First-principles data

formula	system	functional	remark	result
gas-phase reaction Hf(nPr)(OMe)3 → Hf(OMe)3 + nPr	-	a collision-limit estimate on CCSD(T)//PBE0-D3(BJ)	not checked against measurements	log10 k<sub>∞</sub> (s⁻¹), upper bound, 200 °C -11.9; log10 k<sub>∞</sub> (s⁻¹), upper bound, 300 °C -6.0; log10 k<sub>∞</sub> (s⁻¹), upper bound, 400 °C -1.9
gas-phase reaction CoCp(CO)(py) → CoCp(CO) + pyridine	py: pyridine	a collision-limit estimate on r2SCAN-D4//PBE0-D3(BJ)	not checked against measurements; a ground state's spin is unsure	log10 k<sub>∞</sub> (s⁻¹), upper bound, 200 °C 10.7; log10 k<sub>∞</sub> (s⁻¹), upper bound, 300 °C 12.0; log10 k<sub>∞</sub> (s⁻¹), upper bound, 400 °C 12.8
gas-phase reaction GaCl(NH2)2 → GaCl(NH2) + NH2	-	a collision-limit estimate on ωB97M(2)//PBE0-D3(BJ)	not checked against measurements	log10 k<sub>∞</sub> (s⁻¹), upper bound, 200 °C -22.9; log10 k<sub>∞</sub> (s⁻¹), upper bound, 300 °C -15.7; log10 k<sub>∞</sub> (s⁻¹), upper bound, 400 °C -10.7
gas-phase reaction AlF3(NMe3) → AlF3 + NMe3	-	a collision-limit estimate on PBE0-D3(BJ)	not checked against measurements	log10 k<sub>∞</sub> (s⁻¹), upper bound, 200 °C -2.2; log10 k<sub>∞</sub> (s⁻¹), upper bound, 300 °C 1.3; log10 k<sub>∞</sub> (s⁻¹), upper bound, 400 °C 3.8
gas-phase reaction MgCl(OtBu) → MgCl + OtBu	-	a collision-limit estimate on r2SCAN-D4//PBE0-D3(BJ)	not checked against measurements	log10 k<sub>∞</sub> (s⁻¹), upper bound, 200 °C -22.8; log10 k<sub>∞</sub> (s⁻¹), upper bound, 300 °C -15.6; log10 k<sub>∞</sub> (s⁻¹), upper bound, 400 °C -10.5
gas-phase reaction Ti(OEt)4 → Ti(OEt)3 + OEt	-	a collision-limit estimate on CCSD(T)//PBE0-D3(BJ)	not checked against measurements	log10 k<sub>∞</sub> (s⁻¹), upper bound, 200 °C -23.7; log10 k<sub>∞</sub> (s⁻¹), upper bound, 300 °C -15.8; log10 k<sub>∞</sub> (s⁻¹), upper bound, 400 °C -10.3
gas-phase reaction MoO3 → MoO2 + O	-	a collision-limit estimate on ωB97M-V//PBE0-D3(BJ)	not checked against measurements	log10 k<sub>∞</sub> (s⁻¹), upper bound, 200 °C -43.4; log10 k<sub>∞</sub> (s⁻¹), upper bound, 300 °C -32.7; log10 k<sub>∞</sub> (s⁻¹), upper bound, 400 °C -25.2
gas-phase reaction Al(SiMe3)Cl2 → AlCl2 + SiMe3	-	a collision-limit estimate on r2SCAN-D4//PBE0-D3(BJ)	not checked against measurements	log10 k<sub>∞</sub> (s⁻¹), upper bound, 200 °C -11.9; log10 k<sub>∞</sub> (s⁻¹), upper bound, 300 °C -6.6; log10 k<sub>∞</sub> (s⁻¹), upper bound, 400 °C -2.9
gas-phase reaction TaCl5(NMe3) → TaCl5 + NMe3	-	a collision-limit estimate on r2SCAN-D4//PBE0-D3(BJ)	not checked against measurements	log10 k<sub>∞</sub> (s⁻¹), upper bound, 200 °C 8.6; log10 k<sub>∞</sub> (s⁻¹), upper bound, 300 °C 10.3; log10 k<sub>∞</sub> (s⁻¹), upper bound, 400 °C 11.5
gas-phase reaction [La(vinyl)3]2 → 2 La(vinyl)3	-	a collision-limit estimate on PBE0-D3(BJ)	not checked against measurements	log10 k<sub>∞</sub> (s⁻¹), upper bound, 200 °C -0.3; log10 k<sub>∞</sub> (s⁻¹), upper bound, 300 °C 3.2; log10 k<sub>∞</sub> (s⁻¹), upper bound, 400 °C 5.6
gas-phase reaction Sb(SiH3)3 → Sb(SiH3)2 + SiH3	-	a collision-limit estimate on PBE0-D3(BJ)	not checked against measurements	log10 k<sub>∞</sub> (s⁻¹), upper bound, 200 °C -8.7; log10 k<sub>∞</sub> (s⁻¹), upper bound, 300 °C -4.0; log10 k<sub>∞</sub> (s⁻¹), upper bound, 400 °C -0.6
the gas-phase reaction ReF4 → ReF3 + F	-	a collision-limit estimate on PBE0-D3(BJ)	not checked against measurements	log10 k<sub>∞</sub> (s⁻¹), upper bound, 200 °C -33.4; log10 k<sub>∞</sub> (s⁻¹), upper bound, 300 °C -24.6; log10 k<sub>∞</sub> (s⁻¹), upper bound, 400 °C -18.5
gas-phase reaction Ta(OMe)5 → Ta(OMe)4 + OMe	-	a collision-limit estimate on PBE0-D3(BJ)	not checked against measurements	log10 k<sub>∞</sub> (s⁻¹), upper bound, 200 °C -25.2; log10 k<sub>∞</sub> (s⁻¹), upper bound, 300 °C -17.4; log10 k<sub>∞</sub> (s⁻¹), upper bound, 400 °C -12.0
gas-phase reaction [Zn(CF3)2]2 → 2 Zn(CF3)2	-	a collision-limit estimate on r2SCAN-D4//PBE0-D3(BJ)	not checked against measurements; the dimer is a loose pair; at the collision or kT/h limit	log10 k<sub>∞</sub> (s⁻¹), upper bound, 300 °C 13.1
gas-phase reaction [InMe2F]2 → 2 InMe2F	-	a collision-limit estimate on ωB97M-V//PBE0-D3(BJ)	not checked against measurements	log10 k<sub>∞</sub> (s⁻¹), upper bound, 200 °C -2.7; log10 k<sub>∞</sub> (s⁻¹), upper bound, 300 °C 1.0; log10 k<sub>∞</sub> (s⁻¹), upper bound, 400 °C 3.6
gas-phase reaction SbMe2(nPr) → SbMe2 + nPr	-	a collision-limit estimate on ωB97M-V//PBE0-D3(BJ)	not checked against measurements	log10 k<sub>∞</sub> (s⁻¹), upper bound, 200 °C -6.4; log10 k<sub>∞</sub> (s⁻¹), upper bound, 300 °C -1.9; log10 k<sub>∞</sub> (s⁻¹), upper bound, 400 °C 1.3